First-principles data

Compound  Symmetry  Method  Result
BaH2SiP4O14  P-1, triclinic  r2SCAN  electron effective mass for density of states calculations 0.55 mₑ; electron effective density of states (Nc) at 300 K 1e+19 cm⁻³; CB1–CB2 separation 1.37 eV; valence-band hole effective mass 7.9 mₑ; hole density-of-states effective mass 12 mₑ; effective DOS Nv (T = 300 K) 1e+21 cm⁻³
W4PCl11  P1, triclinic  r²SCAN+U+rVV10  11 component of the elastic stiffness tensor in Voigt notation 19.7 GPa; 12 component of the elastic stiffness tensor in Voigt notation 15.1 GPa; 13 component of the elastic stiffness tensor in Voigt notation 9.7 GPa; 22 component of the elastic stiffness tensor in Voigt notation 23.5 GPa; 23 component of the elastic stiffness tensor in Voigt notation 11.5 GPa; 33 component of the elastic stiffness tensor in Voigt notation 47.2 GPa
Ca3ZnMnO6  R-3c  r²SCAN+U  average QTAIM charge of Ca 1.58 e; average QTAIM charge of Zn 1.28 e; average QTAIM charge of Mn 1.94 e; average QTAIM charge of O -1.33 e
La4P2Cl3  P-3m1, trigonal  r²SCAN+rVV10  reflectivity for light of wavelength 450 nm 19 %; reflectivity for light of wavelength 550 nm 10 %; reflectivity for light of wavelength 633 nm 9 %; reflectivity for light of wavelength 650 nm 15 %